Ga2AsSb(001) contacted by Zr2Ga by r²SCAN with HSE06 band edges (remark: this method failed its lab check) -> n-type Schottky barrier -0.01 eV, p-type Schottky barrier 0.42 eV
GaN channel with an a-Nb0.6Zr0.4O2.3 dielectric by r²SCAN with hybrid band edges (remark: a learned potential made the glass) -> hole barrier height 1.307 eV
C2/m TaSb2(10-1) on R-3 YI3(0001) by r²SCAN+rVV10 -> shortest interatomic distance across the interface 3.85 angstrom, interface dipole barrier 0.19 eV
InP(110) (F-43m)/InAs(110) (F-43m) interface by r²SCAN+rVV10 with HSE06 band edges -> valence band offset Ev(InP) − Ev(InAs) -0.45 eV
F-43m GaAs(110) on R-3 CaSnF6(01-12) by r²SCAN+rVV10 with HSE06 band edges -> valence band offset Ev(GaAs) − Ev(CaSnF6) 6.53 eV, conduction band offset Ec(GaAs) − Ec(CaSnF6) -0.13 eV
film of Sb(0001) on BaO-terminated BaTiO3(001) by r²SCAN+rVV10 with HSE06 band edges -> n-type Schottky barrier 2.40 eV
BeS(110) (F-43m) covered by ZrTe(10-10) (P-6m2) by r²SCAN+rVV10 (remark: this method failed a lab check: work of separation) -> work of separation per unit area 0.22 J/m²
Ti(10-10) (P6_3/mmc) covered by ZrSiO4(110) (I4_1/amd) by r²SCAN+rVV10 (remark: an idealized interface; this method failed its lab check) -> reciprocal of the frozen-ion interface capacitance per unit area -3.1 m²/F, clamped-ion EOT penalty -1.1 angstrom
crystalline Al3Ti on amorphous ZrO2 with 4.5 O/nm² between them by r²SCAN with HSE06 band edges (remark: a learned potential made the glass; doubtful) -> p-type Schottky barrier 4.245 eV
N_Si at the NiSi(010)/Si(001) interface, 1.69×10¹⁴/cm² by DFT (r2SCAN) (remark: another sort of site lies lower; a nearly equal site gives another shift; a lone dopant may differ; an idealized interface; this method failed its lab check) -> interfacial substitutional (Ni site) energy offset from the main interface site -0.31 eV, energy difference ΔE for Si-site substitution in the first NiSi atomic layer, measured from the main interface site 0.00 eV, substitutional impurity energy on the silicon site in the bulk region of NiSi, referenced to the principal interface site 3.27 eV, substitutional impurity energy on the nickel site in the bulk region of NiSi, referenced to the principal interface site 0.73 eV
HfS2(0001) (P-3m1) covered by SrSiO3(10-1) (C2/c) by r²SCAN+rVV10 -> work of separation per unit area 0.38 J/m², shortest interatomic distance across the interface 2.05 angstrom, interface dipole barrier -0.75 eV
β-Ga2O3(-201) contacted by YGe by DFT (r2SCAN) -> interface energy -4.35 J/m²
GaP(110) contacted by Al by r²SCAN with HSE06 band edges (remark: this method failed a lab check: a barrier's change between two contacts on one III–V crystal; this method failed a lab check: a barrier's change between two nitrides or other such compounds on Si or Ge) -> n-type Schottky barrier 1.31 eV, p-type Schottky barrier 0.92 eV [experiment: Al on GaP: Schottky barrier for electrons 1.05 eV (298 K, chemically prepared surface, photoresponse), Schottky barrier for holes 1.17 eV]
SiGe(110) (F-43m)/CaF2(110) (Fm-3m) interface by r²SCAN+rVV10 with HSE06 band edges -> valence band offset Ev(SiGe) − Ev(CaF2) 7.42 eV, conduction band offset Ec(SiGe) − Ec(CaF2) -1.06 eV
Ga2AsP(112) (P-4m2) [zincblende (110)]/Si3Ge(112) (P-4m2) [diamond structure (110)] interface by r²SCAN+rVV10 (remark: not checked against measurements) -> valence band offset Ev(Ga2AsP) − Ev(Si3Ge) -0.31 eV, conduction band offset Ec(Ga2AsP) − Ec(Si3Ge) 0.63 eV
P212121 KAs(001) on I4/mmm Ba3In2O6(001) by r²SCAN+rVV10 with HSE06 band edges -> valence band offset Ev(KAs) − Ev(Ba3In2O6) 2.13 eV, conduction band offset Ec(KAs) − Ec(Ba3In2O6) 1.36 eV
amorphous Ta0.9Sn0.1O2.45 on GaN by DFT (r2SCAN) (remark: a learned potential made the glass) -> volumetric mass density of the gate dielectric 6.741 g cm⁻³, gate dielectric optical permittivity ε_opt 3.828
4H-SiC(000-1) contacted by Rh2Si by r²SCAN with HSE06 band edges (remark: this method failed its lab check) -> n-type Schottky barrier 1.23 eV, p-type Schottky barrier 1.91 eV
I-42d ZnSnAs2(100) on F-43m CuBr(100), fit 2 by r²SCAN+rVV10 -> work of separation per unit interface area 0.82 J/m², shortest interatomic distance across the interface 2.28 angstrom, interface dipole potential step -0.31 eV
Fe3Si on c-BN(001) by DFT (r2SCAN) -> interface energy 4.69 J/m²
AlAs0.625P0.375/In0.1875Al0.6875Ga0.125P on GaP(001) by HSE06 + SOC -> conduction band offset Ec(In0.1875Al0.6875Ga0.125P) − Ec(AlAs0.625P0.375) 0.082 eV, valence band offset Ev(AlAs0.625P0.375) − Ev(In0.1875Al0.6875Ga0.125P) 0.223 eV, theoretical bandgap of AlAs0.625P0.375 1.774 eV, theoretical bandgap of In0.1875Al0.6875Ga0.125P 2.079 eV
CdSe(10-10) (P6_3mc)/CsAu(110) (Pm-3m) interface by r²SCAN+rVV10 with HSE06 band edges -> valence band offset Ev(CdSe) − Ev(CsAu) -0.40 eV, conduction band offset Ec(CdSe) − Ec(CsAu) -0.02 eV
SrN6(011) (Fddd) covered by WSi2(101) (I4/mmm) by r²SCAN+rVV10 (remark: this method failed a lab check: work of separation) -> work of separation per unit area 0.29 J/m²
La2Hf2O7(110) (Fd-3m) covered by Y2C(10-14) (R-3m) by r²SCAN+rVV10 (remark: this method failed a lab check: work of separation) -> work of separation per unit area 1.37 J/m²
gallium oxide (space group C2/m) by dielectric-dependent hybrid r²SCAN -> theoretical Eg^SOC 5.51 eV [experiment: Ga2O3 (β): band gap 4.6 eV (bulk sample, REELS)]
AlGaAs2(100) (P-4m2) [zincblende (110)] covered by RuAl(100) (Pm-3m) by r²SCAN+rVV10 -> shortest interatomic distance across the interface 2.40 angstrom, interface dipole barrier -0.07 eV
amorphous Sr0.8Ca0.2O1 on 4H-SiC by dielectric-dependent PBE0 (remark: a learned potential made the glass) -> theoretical electronic band gap of the insulating layer 4.252 eV
ScNi5 on α-Ga2O3(0001) by DFT (r2SCAN) -> interface energy -1.65 J/m²
Pb2O3(100) (P2_1/c)/CoAl2O4(110) (Fd-3m) interface by r²SCAN+rVV10 with HSE06 band edges -> valence band offset Ev(Pb2O3) − Ev(CoAl2O4) 0.11 eV, conduction band offset Ec(Pb2O3) − Ec(CoAl2O4) -3.00 eV
MoSe2/GaS heterobilayer by r²SCAN+rVV10 with HSE06 band edges (remark: this method failed a lab check: barrier for holes) -> valence band offset Ev(GaS) − Ev(MoSe2) -1.201 eV
Ba3P2O8(0001) (R-3m) covered by LaBO3(011) (Pnma) by r²SCAN+rVV10 -> work of separation per unit area 1.06 J/m², shortest interatomic distance across the interface 2.56 angstrom, interface dipole barrier 0.33 eV
P6/mmm ThIr5(11-21) on Fmmm Cs2P3(001) by r²SCAN+rVV10 with HSE06 band edges (remark: this method failed a lab check: a barrier's change between two metals on one substrate) -> n-type Schottky barrier 0.98 eV, p-type Schottky barrier 0.41 eV